{"compound": "Ba2F2O2Zn", "space_group": "I4/mmm", "method": "r2SCAN shifted to the HSE06 gap", "onset of direct absorption at 1 per μm [eV]": 4.95, "calculated onset above band gap [eV]": 1.97, "onset of direct absorption at 10 per μm [eV]": 6.36, "direct absorption at 589 nm [per μm]": 0.00, "efficiency of an ideal solar cell 0.5 μm thick by direct absorption [%]": 0.0}
{"compound": "Ac2PuS6Tl3", "space_group": "C2/m", "method": "r2SCAN+rVV10 shifted to the HSE06 gap", "onset of direct absorption at 1 per μm [eV]": 3.82, "calculated onset above band gap [eV]": 0.85, "onset of direct absorption at 10 per μm [eV]": 4.20, "direct absorption at 589 nm [per μm]": 0.00, "efficiency of an ideal solar cell 0.5 μm thick by direct absorption [%]": 1.2}
{"compound": "H8Li3Re", "space_group": "Cm", "method": "r2SCAN shifted to the HSE06 gap", "onset of direct absorption at 1 per μm [eV]": 4.31, "calculated onset above band gap [eV]": 0.90, "onset of direct absorption at 10 per μm [eV]": 5.45, "direct absorption at 589 nm [per μm]": 0.00, "efficiency of an ideal solar cell 0.5 μm thick by direct absorption [%]": 0.2}
{"compound": "Br6HfSn", "space_group": "P-31c", "method": "r2SCAN+rVV10 shifted to the HSE06 gap", "onset of direct absorption at 1 per μm [eV]": 3.48, "calculated onset above band gap [eV]": 0.04, "onset of direct absorption at 10 per μm [eV]": 3.48, "direct absorption at 589 nm [per μm]": 0.00, "efficiency of an ideal solar cell 0.5 μm thick by direct absorption [%]": 1.4}
{"compound": "C18H20N8NiO2", "space_group": "P-1", "method": "r2SCAN+rVV10 shifted to the HSE06 gap", "onset of direct absorption at 1 per μm [eV]": 4.86, "calculated onset above band gap [eV]": 1.26, "onset of direct absorption at 10 per μm [eV]": 5.12, "direct absorption at 589 nm [per μm]": 0.00, "efficiency of an ideal solar cell 0.5 μm thick by direct absorption [%]": 0.0}
{"compound": "O9P3Sn", "space_group": "P312", "method": "r2SCAN shifted to the HSE06 gap", "onset of direct absorption at 1 per μm [eV]": 4.66, "calculated onset above band gap [eV]": 0.01, "onset of direct absorption at 10 per μm [eV]": 5.02, "direct absorption at 589 nm [per μm]": 0.00, "efficiency of an ideal solar cell 0.5 μm thick by direct absorption [%]": 0.0}
{"compound": "Cl6HgPbRb2", "space_group": "R-3", "method": "r2SCAN+rVV10 shifted to the HSE06 gap", "onset of direct absorption at 1 per μm [eV]": 3.36, "calculated onset above band gap [eV]": 0.78, "onset of direct absorption at 10 per μm [eV]": 3.36, "direct absorption at 589 nm [per μm]": 0.00, "efficiency of an ideal solar cell 0.5 μm thick by direct absorption [%]": 1.4}
{"compound": "Cs2GdLaO4", "space_group": "P-3m1", "method": "r2SCAN shifted to the HSE06 gap", "onset of direct absorption at 1 per μm [eV]": 4.47, "calculated onset above band gap [eV]": 0.22, "onset of direct absorption at 10 per μm [eV]": 5.33, "direct absorption at 589 nm [per μm]": 0.00, "efficiency of an ideal solar cell 0.5 μm thick by direct absorption [%]": 0.0}